Q: What does r2SCAN meta-GGA give for the Si–Si complex (Si_In–Si_In) in cubic In₂O₃ (charge +2, C1 symmetry, local vibrational mode: the 3rd highest of 8 found about its light atoms) (remark: further local modes may be missing)?
A: The fractional contribution to the kinetic energy of the mode from one oxygen atom located 1.68 Å from the defect silicon is 0.52, the fraction of the mode's kinetic energy on the defect Si atom that is farther from its nearest O is 0.23, the fractional contribution to the kinetic energy of the mode from one oxygen atom located 1.69 Å from the defect silicon is 0.12, the fraction of the mode's kinetic energy on the defect Si atom that is closer to its nearest O is 0.06, the fractional contribution to the kinetic energy of the mode from one oxygen atom located 1.70 Å from the defect silicon is 0.03 and the angle between the displacement and a ⟨110⟩ direction for the defect Si farther from its nearest O is 17 degrees.

Task: estimate the r2SCAN meta-GGA result for As on Ga's site next to interstitial H in zinc-blende GaAs in F-43m (charge -1, C3v symmetry, local vibrational mode: the 2nd highest of 2, a bend or wag of H across its bond to As, 2-fold degenerate).
Answer: kinetic energy distribution (KED) fraction for the H atom in the defect 0.99

Q: What does r2SCAN meta-GGA give for the O–Ga complex (Oᵢ–Ga_Al) in α-Al₂O₃ (charge +1, C1 symmetry, local vibrational mode: the only one, mainly a stretch of O-O)?
A: The mode kinetic energy fraction on O at 1.35 Å from the defect's O is 0.49, the kinetic energy distribution (KED) fraction for the O atom in the defect is 0.47 and the polar angle θ of the displacement relative to c (defect O) is 80 degrees.

Task: estimate the r2SCAN meta-GGA result for N replacing O in C-type Y₂O₃ (charge +4, C1 symmetry, local vibrational mode: the 2nd highest of 3, an asymmetric O-N-O stretch).
Answer: kinetic energy distribution (KED) fraction for the N atom in the defect 0.62, fractional contribution to the kinetic energy of the mode from one oxygen atom located 1.37 Å from the defect nitrogen 0.21, fractional contribution to the kinetic energy of the mode from one oxygen atom located 1.36 Å from the defect nitrogen 0.15 and displacement angle θ relative to ⟨110⟩ (defect N) 4 degrees

Q: What does r2SCAN meta-GGA give for the Si–Hf complex (Si_Zr–Hf_Zr) in m-ZrO₂ (charge -1, C1 symmetry, local vibrational mode: the 2nd highest of 2, mainly a stretch of O-Si) (remark: may lie within the host's longitudinal optical band)?
A: The fractional contribution to the kinetic energy of the mode from one oxygen atom located 1.66 Å from the defect silicon is 0.66 and the kinetic energy distribution (KED) fraction for the Si atom in the defect is 0.21.

Task: estimate the r2SCAN meta-GGA result for the Si–Fe complex (Si_Ga–Fe_Ga) in wurtzite GaN (charge 0, C1 symmetry, local vibrational mode: the 8th highest of 8, in a phonon gap).
Answer: KE(N)/KE(mode) for N at 1.79 Å from defect Si (3rd highest ratio of 3 such atoms) 0.03 and polar angle θ of the displacement relative to c (defect Si) 77 degrees

Task: estimate the r2SCAN meta-GGA result for Al on Ge's site next to N on Ge's site in diamond-cubic Ge in Fd-3m (at the measured lattice, charge -2, Cs symmetry, local vibrational mode: the 4th highest of 5, an asymmetric Ge-Al-Ge stretch) (remark: the cell may be too small).
Answer: kinetic energy distribution (KED) fraction for the Al atom in the defect 0.72, greater of the fractional contributions to the mode kinetic energy from the 2 Ge neighbours 2.55 Å away from the Al of the defect 0.10, lower of the kinetic energy distribution (KED) fractions for the 2 germanium atoms 2.55 Å from the defect's aluminum 0.10 and displacement angle θ relative to ⟨110⟩ (defect Al) 1 degrees

Q: What does r2SCAN meta-GGA give for the Ca–B complex (Ca_Al–B_Al) in w-AlN (charge +1, C1 symmetry, local vibrational mode: the 2nd highest of 2) (remark: may lie within the host's longitudinal optical band)?
A: The kinetic energy distribution (KED) fraction for the B atom in the defect is 0.54, the kinetic energy distribution (KED) fraction for the more strongly contributing of 2 N atoms located 1.54 Å from the defect B is 0.10, the fraction of the mode's kinetic energy on an N atom 1.54 Å from the defect's B (smaller fraction of 2 such atoms) is 0.10, the fractional contribution to the kinetic energy of the mode from one nitrogen atom located 1.45 Å from the defect boron is 0.05 and the polar angle θ of the displacement relative to c (defect B) is 90 degrees.

Task: estimate the r2SCAN meta-GGA result for the P–Cd complex (P_In–Cd_In) in zinc-blende InP in F4̄3m, no. 216 (charge +1, Cs symmetry, local vibrational mode: the 8th highest of 9 found about its light atoms, in a phonon gap) (remark: further local modes may be missing).
Answer: kinetic energy distribution (KED) fraction for the P atom in the defect 0.21, mode kinetic energy fraction on the largest contributor of the 3 P neighbors 2.27 Å from the defect's P 0.21, fraction of the mode's kinetic energy on one P atom 2.27 Å from the defect P (2nd largest among 3 such atoms) 0.14, fraction of the mode's kinetic energy on one P atom 2.23 Å from the defect P atom 0.04, 3rd largest fractional contribution to the kinetic energy of the mode among the 3 phosphorus atoms 2.27 Å from the defect's phosphorus atom 0.04 and displacement angle θ relative to ⟨110⟩ (defect P) 10 degrees

Q: What does r2SCAN meta-GGA give for the H–H complex (Hᵢ–Hᵢ) in rhombohedral LaAlO₃ (charge +2, Ci symmetry, local vibrational mode: the 4th highest of 5, shared by the defect's H and H)?
A: The fractional contribution to the mode's kinetic energy from the defect's other hydrogen atom is 0.50, the fractional contribution of one of the defect's two hydrogen atoms to the kinetic energy of the mode is 0.48 and the angle of the mode eigenvector to the crystallographic c axis at the second of the defect's two hydrogen atoms is 57 degrees.

Q: What does r2SCAN meta-GGA give for the O–O complex (O_F–O_F) in fluorite CaF₂ (charge +1, D2h symmetry, local vibrational mode: the 2nd highest of 2) (remark: may lie within the host's longitudinal optical band)?
A: The fractional contribution to the mode's kinetic energy from the defect's other oxygen atom is 0.25, the fractional contribution of one of the defect's two oxygen atoms to the kinetic energy of the mode is 0.25, the greater of the fractional contributions to the mode kinetic energy from the 2 Ca neighbours 2.31 Å away from the O of the defect is 0.14, the lower of the kinetic energy distribution (KED) fractions for the 2 calcium atoms 2.31 Å from the defect's oxygen is 0.14 and the angle of the mode eigenvector to a ⟨110⟩ axis at the second of the defect's two oxygen atoms is 0 degrees.